Relaxed structures from a DFT study of Ge on Al's site at the Al core of the 90° Shockley partial in AlSb (F-43m)

They can include metastable forms and reference structures, such as a clean host or a free molecule. Learned potentials proposed many of the starting structures, and made any amorphous part.

The defect in the dipole's cell (Al287GeSb288, net moment 1 μB), relaxed in r2SCAN:
576
Lattice="21.3824 -21.4636 0.0156 23.9224 21.4636 -0.0279 0 0 17.4789" pbc="T T T"
Sb 22.246 -18.34 0.025
Al 24.74 -17.433 0.027
Sb 24.629 -14.759 0.016
Sb 17.067 -14.749 0.024
Al 19.594 -13.852 0.024
Al 27.113 -13.819 0.011
Sb 11.96 -11.181 0.032
Sb 19.561 -11.17 0.018
Sb 27.08 -11.16 0.004
Al 14.497 -10.266 0.006
Al 22.087 -10.279 0.013
Sb 22.124 -7.599 0.012
Al 32.109 -6.785 0.018
Al 9.376 -6.673 0.028
Al 17.096 -6.693 0.007
Al 24.648 -6.7 0.005
Sb 32.146 -4.128 0.007
Sb 39.448 -4.09 0.015
Sb 9.283 -3.987 0.031
Sb 17.227 -4.015 0.001
Sb 24.779 -4.02 0.003
Al 4.174 -3.122 0.025
Al 19.795 -3.125 0.003
Sb 20.167 -0.464 0.002
Al 39.069 0.404 0.007
Al 1.245 0.454 0.033
Sb 8.289 3.135 -0.003
Sb 23.032 3.127 -0.001
Sb 38.582 3.075 0.027
Sb 15.649 3.258 0.004
Al 25.573 4.037 -0.003
Al 41.099 4.031 0.009
Al 18.142 4.089 0.004
Sb 33.33 6.644 0.035
Sb 18.205 6.741 0.007
Sb 25.692 6.713 0.002
Al 20.707 7.624 0
Al 28.231 7.598 0.007
Al 35.876 7.568 0.016
Sb 20.726 10.29 0.006
Sb 28.269 10.281 0.006
Al 15.718 11.13 0.024
Al 23.231 11.191 -0.001
Al 30.803 11.173 0.02
Sb 23.188 13.866 -0.001
Sb 30.775 13.862 0.006
Al 18.169 14.711 0.003
Al 25.698 14.76 -0.003
Sb 25.584 17.437 -0.009
Al 20.529 18.326 -0.002
Sb 3.805 -0.451 0.094
Al 8.633 0.459 0.078
Al 33.313 3.935 0.079
Sb 15.686 13.786 0.065
Al 34.643 -3.284 0.162
Al 15.118 0.671 0.318
Sb 35.047 -0.698 0.543
Al 12.753 0.685 1.389
Sb 13.321 -3.883 2.017
Al 13.26 -6.596 2.121
Sb 37.786 -0.556 2.12
Sb 31.307 -0.504 2.134
Al 26.472 0.462 2.108
Sb 11.947 3.178 2.063
Al 9.476 7.632 2.119
Sb 18.485 -18.326 2.21
Al 20.994 -17.423 2.211
Sb 20.871 -14.748 2.204
Sb 28.365 -14.718 2.176
Al 15.753 -13.892 2.211
Al 23.381 -13.855 2.2
Sb 15.75 -11.186 2.199
Sb 23.34 -11.18 2.194
Sb 30.832 -11.181 2.163
Al 33.351 -10.355 2.181
Al 18.289 -10.28 2.205
Al 25.847 -10.276 2.193
Al 10.696 -10.238 2.219
Sb 33.34 -7.711 2.182
Sb 18.331 -7.589 2.209
Sb 25.875 -7.605 2.19
Sb 10.709 -7.521 2.209
Al 20.875 -6.701 2.199
Al 28.387 -6.724 2.18
Sb 5.495 -3.997 2.216
Sb 21.009 -4.02 2.203
Sb 28.484 -4.049 2.179
Al 30.995 -3.181 2.188
Al 38.247 -3.172 2.211
Al 15.971 -3.067 2.163
Al 23.555 -3.111 2.185
Sb 23.907 -0.444 2.171
Al 19.046 0.449 2.22
Al 42.807 0.468 2.173
Sb 4.603 3.116 2.194
Sb 19.302 3.121 2.191
Sb 26.84 3.127 2.171
Al 37.198 3.873 2.214
Al 21.812 4.033 2.188
Al 29.424 3.992 2.177
Al 7.054 4.088 2.162
Al 14.393 4.162 2.153
Sb 37.137 6.602 2.194
Sb 21.928 6.707 2.186
Sb 29.509 6.684 2.185
Sb 14.457 6.799 2.185
Al 16.97 7.618 2.192
Al 24.444 7.616 2.186
Al 32.067 7.557 2.229
Sb 16.976 10.272 2.204
Sb 24.484 10.295 2.187
Sb 32.093 10.268 2.204
Al 19.471 11.174 2.19
Al 27.006 11.193 2.188
Sb 19.426 13.841 2.19
Sb 26.98 13.876 2.186
Al 21.919 14.749 2.185
Al 29.504 14.783 2.192
Sb 21.8 17.419 2.176
Al 24.288 18.33 2.174
Sb 23.951 21.003 2.178
Al 35.828 -6.822 2.283
Al 8.019 -3.047 2.256
Sb 16.551 -0.449 2.263
Al 5.111 0.463 2.262
Sb 34.547 3.012 2.304
Sb 35.8 -4.174 2.368
Sb 7.718 -0.371 2.426
Al 33.788 0.422 2.565
Sb 12.764 -0.405 3.918
Sb 14.504 -7.514 4.344
Sb 32.096 -4.254 4.348
Al 12.157 -3.002 4.263
Sb 27.577 -0.457 4.339
Al 39.052 0.446 4.254
Al 30.085 0.454 4.266
Sb 15.556 3.115 4.313
Al 10.737 4.128 4.272
Sb 10.726 6.781 4.292
Sb 22.253 -18.335 4.396
Al 24.749 -17.43 4.396
Sb 24.63 -14.76 4.384
Sb 17.075 -14.749 4.39
Al 19.601 -13.855 4.388
Al 27.126 -13.859 4.377
Sb 11.96 -11.187 4.396
Sb 19.567 -11.175 4.383
Sb 27.077 -11.195 4.373
Al 22.091 -10.284 4.38
Al 29.582 -10.325 4.353
Al 14.485 -10.229 4.371
Sb 29.576 -7.672 4.362
Sb 22.128 -7.607 4.377
Al 32.096 -6.886 4.364
Al 17.069 -6.657 4.39
Al 24.647 -6.702 4.373
Al 9.45 -6.549 4.398
Sb 39.483 -4.079 4.391
Sb 17.165 -3.967 4.398
Sb 24.772 -4.027 4.368
Sb 9.481 -3.815 4.402
Al 4.146 -3.133 4.39
Al 19.757 -3.104 4.383
Al 27.294 -3.128 4.36
Sb 3.789 -0.461 4.384
Sb 41.612 -0.453 4.357
Al 15.265 0.431 4.411
Al 1.261 0.462 4.37
Al 22.703 0.46 4.39
Sb 23.044 3.127 4.369
Sb 30.669 3.088 4.388
Sb 38.589 3.103 4.384
Sb 8.245 3.259 4.366
Al 18.06 4.015 4.364
Al 25.584 4.035 4.357
Al 41.113 4.034 4.365
Sb 33.327 6.628 4.437
Sb 18.173 6.687 4.373
Sb 25.705 6.717 4.364
Al 20.679 7.591 4.369
Al 28.244 7.613 4.364
Al 35.876 7.559 4.38
Al 13.22 7.651 4.366
Sb 13.213 10.296 4.37
Sb 20.712 10.263 4.369
Sb 28.292 10.305 4.368
Al 15.731 11.127 4.394
Al 23.217 11.175 4.371
Al 30.829 11.22 4.378
Sb 15.713 13.775 4.426
Sb 23.178 13.85 4.369
Sb 30.838 13.927 4.37
Al 18.186 14.72 4.383
Al 25.686 14.748 4.368
Sb 25.565 17.423 4.361
Al 20.559 18.339 4.366
Sb 20.143 -0.443 4.459
Al 33.304 3.914 4.488
Al 34.527 -3.304 4.554
Al 8.826 0.671 4.712
Sb 34.049 -0.68 5.07
Al 11.19 0.664 5.776
Sb 31.387 -0.664 6.295
Sb 11.921 3.173 6.43
Sb 30.835 -11.175 6.538
Al 28.379 -6.755 6.549
Al 13.254 -6.596 6.55
Sb 28.453 -4.091 6.548
Sb 13.309 -3.886 6.538
Al 30.969 -3.29 6.52
Sb 37.963 -0.493 6.474
Al 26.439 0.483 6.54
Al 42.853 0.472 6.527
Al 14.413 4.047 6.509
Al 21.796 4.018 6.548
Al 29.386 4.031 6.545
Sb 14.443 6.712 6.531
Al 9.483 7.632 6.491
Al 24.441 7.602 6.549
Al 29.49 14.755 6.549
Sb 18.476 -18.329 6.584
Al 20.99 -17.429 6.584
Sb 20.867 -14.752 6.577
Sb 28.366 -14.713 6.576
Al 23.38 -13.862 6.572
Al 15.798 -13.837 6.571
Sb 23.336 -11.186 6.567
Sb 15.767 -11.144 6.556
Al 18.307 -10.267 6.565
Al 25.844 -10.288 6.557
Al 33.344 -10.32 6.569
Al 10.696 -10.24 6.578
Sb 33.339 -7.672 6.574
Sb 18.344 -7.586 6.559
Sb 25.865 -7.62 6.558
Sb 10.706 -7.525 6.577
Al 35.846 -6.835 6.624
Al 20.885 -6.701 6.561
Sb 5.467 -4.032 6.565
Sb 21.017 -4.025 6.554
Al 38.237 -3.175 6.562
Al 7.978 -3.069 6.567
Al 23.56 -3.116 6.554
Al 15.92 -3.033 6.603
Sb 23.916 -0.451 6.568
Al 4.894 0.452 6.615
Al 18.819 0.457 6.625
Sb 4.602 3.128 6.567
Sb 19.27 3.112 6.554
Sb 26.82 3.144 6.552
Al 37.295 4.014 6.583
Al 7.066 4.092 6.574
Sb 21.921 6.697 6.553
Sb 29.494 6.713 6.558
Sb 37.195 6.702 6.566
Al 16.948 7.59 6.557
Al 32.048 7.589 6.59
Sb 16.969 10.25 6.575
Sb 24.479 10.28 6.553
Sb 32.086 10.29 6.569
Al 19.47 11.148 6.555
Al 27.002 11.175 6.553
Sb 19.44 13.813 6.552
Sb 26.968 13.855 6.551
Al 21.926 14.748 6.556
Sb 21.815 17.423 6.55
Al 24.305 18.337 6.553
Sb 24.017 21.018 6.556
Sb 35.818 -4.185 6.683
Sb 7.38 -0.448 6.663
Sb 34.754 3.078 6.681
Sb 16.201 -0.361 6.776
Al 35.513 0.49 6.96
Sb 11.158 -0.425 8.291
Al 11.794 -3.025 8.624
Al 39.16 0.44 8.635
Al 30.349 0.452 8.582
Al 10.747 4.116 8.616
Al 27.125 -13.817 8.748
Sb 27.094 -11.154 8.745
Al 14.494 -10.253 8.746
Al 29.605 -10.279 8.723
Sb 14.532 -7.554 8.719
Sb 22.125 -7.597 8.75
Sb 29.625 -7.613 8.735
Al 17.091 -6.688 8.747
Al 24.65 -6.698 8.743
Sb 32.198 -4.076 8.746
Sb 39.479 -4.121 8.728
Sb 17.219 -4.01 8.738
Sb 24.78 -4.019 8.74
Al 19.786 -3.123 8.744
Al 27.309 -3.113 8.725
Sb 20.145 -0.46 8.745
Sb 27.753 -0.451 8.652
Sb 41.673 -0.464 8.715
Al 22.678 0.464 8.729
Sb 8.311 3.122 8.722
Sb 23.027 3.129 8.738
Sb 30.701 3.111 8.7
Sb 15.636 3.26 8.731
Al 25.568 4.039 8.736
Al 41.115 4.041 8.748
Al 18.131 4.085 8.742
Sb 18.204 6.74 8.743
Sb 25.689 6.715 8.741
Sb 10.718 6.765 8.672
Al 13.225 7.611 8.71
Al 20.706 7.623 8.74
Al 28.228 7.599 8.747
Al 35.874 7.577 8.747
Sb 13.218 10.259 8.72
Sb 20.727 10.289 8.746
Sb 28.266 10.281 8.745
Al 23.232 11.188 8.74
Sb 23.191 13.862 8.742
Sb 30.772 13.861 8.743
Al 18.188 14.683 8.733
Al 25.702 14.759 8.74
Sb 25.59 17.434 8.738
Al 20.552 18.318 8.734
Sb 22.256 -18.336 8.773
Al 24.75 -17.43 8.766
Sb 24.639 -14.754 8.758
Sb 17.071 -14.741 8.762
Al 19.599 -13.848 8.762
Sb 11.958 -11.173 8.769
Sb 19.563 -11.166 8.756
Al 22.089 -10.277 8.751
Al 32.138 -6.751 8.753
Al 9.371 -6.67 8.764
Sb 9.281 -3.988 8.765
Al 4.18 -3.122 8.767
Al 8.673 0.438 8.798
Al 1.27 0.46 8.806
Sb 38.594 3.087 8.765
Al 33.314 3.942 8.808
Sb 33.33 6.649 8.768
Al 15.723 11.128 8.76
Al 30.8 11.174 8.756
Sb 15.696 13.784 8.8
Al 34.723 -3.279 8.921
Sb 3.82 -0.452 8.863
Al 15.091 0.676 9.075
Sb 35.263 -0.668 9.419
Al 12.712 0.688 10.146
Sb 37.881 -0.658 10.7
Sb 13.316 -3.864 10.772
Sb 31.325 -0.499 10.839
Al 26.473 0.465 10.843
Sb 11.946 3.196 10.784
Sb 20.872 -14.745 10.944
Sb 28.37 -14.728 10.918
Al 15.753 -13.887 10.946
Al 23.383 -13.852 10.937
Sb 15.749 -11.182 10.936
Sb 23.343 -11.177 10.932
Sb 30.83 -11.175 10.904
Al 33.351 -10.358 10.918
Al 18.29 -10.279 10.942
Al 25.851 -10.273 10.929
Sb 33.338 -7.713 10.921
Sb 18.331 -7.588 10.945
Sb 25.881 -7.602 10.925
Sb 10.71 -7.518 10.945
Al 20.875 -6.701 10.936
Al 28.394 -6.719 10.916
Al 13.258 -6.583 10.873
Sb 21.009 -4.02 10.938
Sb 28.492 -4.043 10.91
Al 38.261 -3.3 10.934
Al 31.006 -3.175 10.924
Al 15.971 -3.072 10.908
Al 23.554 -3.111 10.92
Sb 23.908 -0.444 10.905
Al 42.795 0.474 10.925
Sb 4.612 3.116 10.937
Sb 19.298 3.12 10.928
Sb 26.839 3.129 10.907
Al 37.185 3.891 10.941
Al 21.81 4.033 10.928
Al 29.423 3.993 10.914
Al 7.068 4.074 10.875
Al 14.394 4.167 10.881
Sb 37.134 6.614 10.927
Sb 21.926 6.708 10.928
Sb 29.509 6.685 10.922
Sb 14.458 6.803 10.92
Al 9.474 7.641 10.852
Al 16.973 7.617 10.929
Al 24.443 7.616 10.928
Sb 16.977 10.269 10.943
Sb 24.484 10.294 10.929
Sb 32.093 10.272 10.94
Al 19.473 11.17 10.932
Al 27.007 11.192 10.93
Sb 19.428 13.836 10.936
Sb 26.982 13.875 10.929
Al 21.921 14.745 10.928
Al 29.507 14.782 10.932
Sb 21.8 17.417 10.924
Al 24.289 18.329 10.919
Sb 23.938 21.002 10.932
Sb 18.489 -18.321 10.952
Al 21 -17.418 10.953
Al 10.697 -10.235 10.957
Al 35.835 -6.861 11.027
Sb 5.499 -3.996 10.959
Al 8.026 -3.051 10.991
Sb 16.527 -0.45 11.016
Al 19.03 0.448 10.971
Al 5.129 0.467 11.021
Sb 34.535 3.036 11.044
Al 32.064 7.562 10.963
Sb 35.798 -4.214 11.135
Sb 7.753 -0.368 11.168
Al 33.786 0.448 11.321
Sb 12.741 -0.39 12.718
Al 12.133 -3.014 13.024
Sb 41.488 -0.46 13.046
Al 30.109 0.446 12.997
Al 38.894 0.446 13.028
Sb 15.562 3.121 13.043
Al 10.744 4.154 12.971
Sb 10.723 6.798 13.033
Sb 22.256 -18.334 13.137
Al 24.751 -17.426 13.132
Sb 17.065 -14.756 13.126
Sb 24.626 -14.757 13.123
Al 19.594 -13.86 13.126
Al 27.123 -13.859 13.111
Sb 11.961 -11.186 13.134
Sb 19.564 -11.18 13.121
Sb 27.075 -11.196 13.11
Al 22.089 -10.287 13.117
Al 29.579 -10.324 13.094
Al 14.486 -10.232 13.111
Sb 29.572 -7.673 13.102
Sb 22.128 -7.609 13.113
Sb 14.508 -7.518 13.084
Al 32.093 -6.892 13.105
Al 17.074 -6.662 13.13
Al 24.647 -6.702 13.108
Al 9.451 -6.566 13.139
Sb 32.086 -4.259 13.086
Sb 17.175 -3.973 13.136
Sb 24.773 -4.027 13.101
Sb 9.472 -3.831 13.143
Al 4.145 -3.135 13.13
Al 19.765 -3.107 13.122
Al 27.296 -3.126 13.092
Sb 3.781 -0.464 13.125
Sb 27.593 -0.455 13.066
Al 1.247 0.461 13.119
Al 22.712 0.459 13.127
Sb 23.046 3.127 13.107
Sb 30.668 3.086 13.125
Sb 38.56 3.111 13.112
Sb 8.257 3.282 13.113
Al 18.07 4.016 13.106
Al 25.587 4.034 13.097
Al 41.102 4.026 13.1
Sb 18.171 6.688 13.114
Sb 25.707 6.716 13.104
Al 13.225 7.648 13.103
Al 20.678 7.593 13.112
Al 28.246 7.61 13.105
Al 35.874 7.561 13.121
Sb 13.211 10.291 13.11
Sb 20.71 10.265 13.115
Sb 28.293 10.302 13.108
Al 15.731 11.112 13.136
Al 23.216 11.175 13.114
Al 30.83 11.215 13.118
Sb 23.175 13.85 13.114
Sb 30.837 13.922 13.11
Al 18.18 14.705 13.131
Al 25.685 14.747 13.11
Sb 25.562 17.422 13.105
Al 20.538 18.335 13.102
Sb 39.468 -4.09 13.162
Sb 20.153 -0.446 13.194
Al 15.271 0.448 13.177
Al 33.292 3.935 13.232
Sb 33.322 6.642 13.174
Sb 15.71 13.757 13.177
Al 34.513 -3.309 13.306
Al 8.772 0.707 13.472
Sb 34.005 -0.685 13.775
Ge 11.13 0.696 14.54
Sb 31.374 -0.679 15.047
Sb 11.898 3.195 15.151
Al 9.477 7.63 15.237
Sb 18.459 -18.334 15.318
Al 20.978 -17.435 15.319
Sb 20.857 -14.758 15.315
Sb 28.359 -14.706 15.314
Al 23.371 -13.865 15.311
Al 15.795 -13.844 15.313
Sb 15.769 -11.152 15.293
Sb 23.329 -11.19 15.306
Sb 30.83 -11.179 15.28
Al 18.308 -10.271 15.305
Al 25.837 -10.291 15.294
Al 33.341 -10.328 15.309
Al 10.698 -10.247 15.322
Sb 33.328 -7.684 15.316
Sb 18.349 -7.59 15.298
Sb 25.857 -7.623 15.295
Sb 10.709 -7.531 15.32
Al 28.37 -6.759 15.289
Al 20.889 -6.704 15.299
Al 13.259 -6.611 15.292
Sb 28.436 -4.095 15.284
Sb 5.465 -4.036 15.306
Sb 21.025 -4.028 15.293
Sb 13.325 -3.897 15.27
Al 30.952 -3.307 15.263
Al 38.197 -3.167 15.325
Al 7.981 -3.092 15.308
Al 23.568 -3.117 15.291
Al 15.939 -3.039 15.342
Sb 23.932 -0.454 15.301
Sb 37.875 -0.49 15.27
Al 4.898 0.46 15.339
Al 26.458 0.478 15.275
Al 42.752 0.456 15.251
Sb 4.601 3.133 15.305
Sb 19.277 3.112 15.295
Sb 26.823 3.141 15.291
Al 14.439 4.017 15.255
Al 21.803 4.019 15.288
Al 29.39 4.025 15.288
Al 37.278 4.009 15.334
Al 7.06 4.104 15.324
Sb 14.426 6.689 15.272
Sb 21.923 6.697 15.293
Sb 29.497 6.708 15.298
Sb 37.192 6.698 15.305
Al 16.938 7.574 15.3
Al 24.443 7.601 15.29
Al 32.049 7.589 15.337
Sb 16.961 10.237 15.321
Sb 24.481 10.28 15.294
Sb 32.087 10.289 15.311
Al 19.461 11.147 15.301
Al 27.004 11.174 15.293
Sb 19.427 13.815 15.308
Sb 26.969 13.854 15.291
Al 21.914 14.752 15.296
Al 29.492 14.751 15.29
Sb 21.796 17.429 15.291
Al 24.287 18.339 15.289
Sb 23.945 21.016 15.272
Al 35.834 -6.844 15.366
Sb 35.789 -4.199 15.431
Sb 7.393 -0.461 15.408
Al 18.843 0.455 15.363
Sb 34.733 3.094 15.412
Sb 16.23 -0.367 15.515
Al 35.395 0.49 15.688
Sb 11.123 -0.417 17.033
Al 11.806 -3.049 17.342
Al 30.358 0.444 17.343
Sb 27.758 -0.454 17.398
Sb 30.702 3.105 17.445
Al 10.734 4.097 17.393
Sb 10.717 6.751 17.41
Al 29.592 -10.295 17.465
Sb 14.54 -7.569 17.455
Sb 29.6 -7.636 17.476
Al 27.308 -3.114 17.47
Sb 41.612 -0.462 17.466
Al 22.696 0.462 17.464
Al 13.223 7.604 17.457
Sb 13.215 10.253 17.461
